Calculated properties

crystal; space group; functional; calculated band gap [eV]
Tl3In5S4; P3m1; SCAN+rVV10; 0.00
tetragonal zircon bismuth orthovanadate; -; HSE; 3.74